Computed values

At the r2SCAN level, Sc6NiSb2 (P-62m, #189) shows a magnitude of the Sb quadrupole coupling constant of 23.4 MHz and a position of the highest-frequency peak in the antimony NQR spectrum of 7.01 MHz. At the r2SCAN level, SrMnAl4 (Pmma) shows a bulk modulus K of 54 GPa. At the r2SCAN level, Ni3Pt2Al4 (C2/m, #12) shows an elastic stiffness constant C11 of 277 GPa, an elastic stiffness constant C12 of 165 GPa, an elastic stiffness constant C13 of 127 GPa, an elastic stiffness constant C22 of 271 GPa, an elastic stiffness constant C23 of 134 GPa and an elastic stiffness constant C33 of 295 GPa. According to r2SCAN, Pd5Pt4Si4 (I4/m, #87) (remark: metallic, and in good metals electrons carry most of the heat) has a ratio of bulk to shear moduli (K/G) of 3.81, a longitudinal speed of sound of 4.58 km/s, a vt of 2.02 km/s, an average elastic wave velocity vm of 2.28 km/s, a characteristic Debye temperature Θ of 279 K and a theoretical minimum κL of 0.81 W/m·K.